1. NiTeO3 (Pnma): Meep, on r²SCAN+U with the gap of HSE06 wire-grid polarizer extinction ratio at 248 nm 9.6 dB, transmission of the wire grid at 248 nm 69 %
2. tetragonal YPd2Si2 (I4/mmm, tetragonal), gap: HSE06, wavelength: 248, period: 100, width: 30, height: 150: Meep, on PBEsol wire-grid polarizer extinction ratio at 248 nm 31.9 dB, transmission of the wire grid at 248 nm 44 %
3. orthorhombic CaHoFe2O6 (Pmn2_1, orthorhombic): Meep, on r²SCAN with the gap of HSE06 wire-grid polarizer extinction ratio at 248 nm 13.8 dB, transmission of the wire grid at 248 nm 43 %
4. PdAsSe (P213): Meep, on r²SCAN wire-grid polarizer extinction ratio at 248 nm 22.5 dB, transmission of the wire grid at 248 nm 44 %
5. Ni3AlO6 (R3): Meep, on r²SCAN wire-grid polarizer extinction ratio at 248 nm 15.3 dB, transmission of the wire grid at 248 nm 41 %
6. orthorhombic Ti2VO4 (Fdd2, orthorhombic): Meep, on r²SCAN+U with the gap of HSE06 wire-grid polarizer extinction ratio at 248 nm 10.0 dB, transmission of the wire grid at 248 nm 67 %
7. Ni5ZrO4(BO3)2 (Pmc21): Meep, on r²SCAN+U with the gap of HSE06 wire-grid polarizer extinction ratio at 248 nm 5.2 dB, transmission of the wire grid at 248 nm 82 %
8. monoclinic LiGdMo2O8 (P2/c, monoclinic): Meep, on r²SCAN+U with the gap of HSE06 wire-grid polarizer extinction ratio at 248 nm 15.7 dB, transmission of the wire grid at 248 nm 49 %
9. cubic Ba2HfIrO6 (Fm-3m, cubic): Meep, on r²SCAN wire-grid polarizer extinction ratio at 248 nm 18.0 dB, transmission of the wire grid at 248 nm 54 %
10. MgAg2Sn (Fm-3m): Meep, on r²SCAN wire-grid polarizer extinction ratio at 248 nm 10.3 dB, transmission of the wire grid at 248 nm 41 %
11. perovskite CaMnO3 (Pnma, orthorhombic): Meep, on r²SCAN+U+rVV10 with the gap of HSE06 wire-grid polarizer extinction ratio at 248 nm 35.2 dB, transmission of the wire grid at 248 nm 44 %
12. rhombohedral Cu3MgFe2O8 (R-3m, rhombohedral): Meep, on r²SCAN+U wire-grid polarizer extinction ratio at 248 nm 12.8 dB, transmission of the wire grid at 248 nm 46 %
13. spinel CoRh2O4, gap: own, wavelength: 248, period: 100, width: 30, height: 150: Meep, on r²SCAN wire-grid polarizer extinction ratio at 248 nm 17.8 dB, transmission of the wire grid at 248 nm 55 %
14. tetragonal TmHgO (P4/nmm, tetragonal): Meep, on r²SCAN wire-grid polarizer extinction ratio at 248 nm 15.2 dB, transmission of the wire grid at 248 nm 39 %
15. ScTiO (P4/nmm): Meep, on r²SCAN wire-grid polarizer extinction ratio at 248 nm 19.9 dB, transmission of the wire grid at 248 nm 43 %
16. trigonal GeSiTe3 (P-31m, trigonal): Meep, on r²SCAN+rVV10 wire-grid polarizer extinction ratio at 248 nm 30.0 dB, transmission of the wire grid at 248 nm 50 %
17. orthorhombic Ni3(AsO4)2: Meep, on r²SCAN+U with the gap of HSE06 wire-grid polarizer extinction ratio at 248 nm 1.3 dB, transmission of the wire grid at 248 nm 96 %
18. V2C (P-3m1): Meep, on r²SCAN+D4 wire-grid polarizer extinction ratio at 248 nm 25.4 dB, transmission of the wire grid at 248 nm 48 %
19. orthorhombic Sc4S3 (Cmmm, orthorhombic): Meep, on r²SCAN wire-grid polarizer extinction ratio at 248 nm 20.3 dB, transmission of the wire grid at 248 nm 48 %
20. Ni5Os2 (C2/c): Meep, on r²SCAN wire-grid polarizer extinction ratio at 248 nm 22.0 dB, transmission of the wire grid at 248 nm 51 %
21. tetragonal FeSbO4 (I4_1md, tetragonal): Meep, on r²SCAN+U with the gap of HSE06 wire-grid polarizer extinction ratio at 248 nm 19.8 dB, transmission of the wire grid at 248 nm 54 %
22. monoclinic Hf2Fe7 (C2/m, monoclinic): Meep, on r²SCAN wire-grid polarizer extinction ratio at 248 nm 27.7 dB, transmission of the wire grid at 248 nm 48 %
23. Ba3Ge2N2 (P21/m): Meep, on r²SCAN wire-grid polarizer extinction ratio at 248 nm 23.6 dB, transmission of the wire grid at 248 nm 45 %
24. cubic In3O4 (Fd-3m, cubic): Meep, on r²SCAN wire-grid polarizer extinction ratio at 248 nm 11.2 dB, transmission of the wire grid at 248 nm 60 %